Simulation summary

Compound; Symmetry; System; Theory; Remark; DOS near EF (about ±0.4 eV) [states/eV per atom]
Ba2WInO6; #225; Ba-site Cs, 1 in every 8 substituted; DFT-HSE06; doubtful: the cells may be in different spin or electronic states, so their differences needn't come from the stated change; 0.387